Cu2O(100) at a bridging OH coverage of 5.6 nm⁻² (a proxy for the native oxide on Cu) versus amorphous SiO2 at a surface OH coverage of 4.1 nm⁻², initial uptake of (1-ethyl-1,4-cyclohexadiene)(ethylbenzene)ruthenium with no inhibitor, 10 Pa precursor partial pressure by transition-state theory on optB88-vdW//r2SCAN+rVV10 (no better than guessing on published processes) (remark: r2SCAN+rVV10 missed its lab check on sticking probabilities; first steps on ideal surfaces, not a film's selectivity; one patch of a glass that a learned potential made; the limits are for a further step that takes 1 s or no time; the reference surface relaxed to a lower form; the slab has a lower form; this approach missed its lab check on selectivity; uptake on SiO2 is rough; uptake on oxidised Cu may be too low) -> lower bound on log₁₀(r_Cu,ox/r_SiO2) for oxidized Cu at 150 °C -14.2, lower bound on log₁₀(r_Cu,ox/r_SiO2) for oxidized Cu at 250 °C -16.0, lower bound on log₁₀(r_Cu,ox/r_SiO2) for oxidized Cu at 350 °C -16.3, log10 of the oxidized-Cu/SiO2 uptake rate ratio, upper limit, at 150 °C -10.2, log10 of the oxidized-Cu/SiO2 uptake rate ratio, upper limit, at 250 °C -5.6, log10 of the oxidized-Cu/SiO2 uptake rate ratio, upper limit, at 350 °C -3.6